Simulation summary

clean Ru(0001), reaction RuO4 → RuO3* + O* at a full inhibitor layer of acetylacetone (enol) (bound by Hacac → C5H7O2* + ½ H2; 2.5 per nm²), less one molecule per cell,, A = 1.57 nm², P = 10 Pa / transition-state theory on rev-vdW-DF2//r2SCAN+rVV10 (remark: not checked against measurements; other bonds change too; with estimated vibrations) / log10 of the reverse rate constant in s⁻¹ (250 °C): 2.2
amorphous Al2O3 with 7.2 OH per nm², reaction O-H* + SiH3Cl → O-SiH3* + HCl, 1.11 nm² cell, gas at 10 Pa / transition-state theory on optB88-vdW//r2SCAN+rVV10 (remark: r2SCAN+rVV10 missed its lab check on sticking probabilities; a higher saddle may lie on the way; one patch of a glass that a learned potential made; other bonds change too; the saddle may be that of another motion; the slab has a lower form) / log10 of the reverse rate constant in s⁻¹ (250 °C): 5.7 / log10 of the reaction probability per collision (250 °C): -2.9